DFT results

We ran PET-MAD-S 1.6 (machine-learned potential) on ZrTi2N3 in Immm, orthorhombic and found that its lowest optical phonon at the zone centre (negative if imaginary) is 183.1 cm⁻¹.
We ran PET-OMat-S (machine-learned potential) on HfZr2Ni3Al3 in Amm2, orthorhombic and found that its lowest optical phonon at the zone centre (negative if imaginary) is 103.6 cm⁻¹.
We ran PET-OMAD-S (machine-learned potential) on Pb4S2SeTe in R3m, rhombohedral and found that its lowest optical phonon at the zone centre (negative if imaginary) is 34.03 cm⁻¹.
When InGaAlN3 in Cm, monoclinic is calculated with DFT-PBEsol, the lowest optical phonon at the zone centre (negative if imaginary) is 135.1 cm⁻¹.
We ran DFT-PBE on NbNiSi in P4_2/mmc, tetragonal and found that its lowest optical phonon at the zone centre (negative if imaginary) is 62.76 cm⁻¹.
When ScVB2 in Pmn2_1, orthorhombic is calculated with PET-OMAD-S (machine-learned potential), the lowest optical phonon at the zone centre (negative if imaginary) is 243.7 cm⁻¹.
When ordered InP0.5Sb0.5 in P3m1, trigonal is calculated with DFT-PBE, the lowest optical phonon at the zone centre (negative if imaginary) is 39.29 cm⁻¹.
We ran PET-OMat-S+D3(BJ) (machine-learned potential) on Cd2AsBr in R3m, rhombohedral and found that its lowest optical phonon at the zone centre (negative if imaginary) is 29.40 cm⁻¹.
When Cd4HgS5 in I-4m2 is calculated with DFT-PBE, the lowest optical phonon at the zone centre (negative if imaginary) is 27.77 cm⁻¹.
When BiSb3Se4Te2 in Pm is calculated with PET-MAD-S 1.6+D3(BJ) (machine-learned potential), the lowest optical phonon at the zone centre (negative if imaginary) is 37.98 cm⁻¹.
We ran DFT-PBEsol on ZnSnBi2 in R3m, rhombohedral and found that its lowest optical phonon at the zone centre (negative if imaginary) is 24.40 cm⁻¹.
We ran PBE+D3(BJ) on ordered In0.5Ga0.5Se in P-3m1, trigonal and found that its lowest optical phonon at the zone centre (negative if imaginary) is 17.83 cm⁻¹.
We ran DFT-PBEsol on Y2Sc2InN5 in I4mm, tetragonal and found that its lowest optical phonon at the zone centre (negative if imaginary) is -83.91 cm⁻¹.
When W3GeSi5 in Fmm2, orthorhombic is calculated with PET-OMAD-S (machine-learned potential), the lowest optical phonon at the zone centre (negative if imaginary) is 133.3 cm⁻¹.
We ran SevenNet-0+D3(BJ) (machine-learned potential) on SiCO4 in C222_1, orthorhombic and found that its lowest optical phonon at the zone centre (negative if imaginary) is 94.05 cm⁻¹.
We ran DFT-PBEsol on MoCrAl in I4mm, tetragonal and found that its lowest optical phonon at the zone centre (negative if imaginary) is 205.9 cm⁻¹.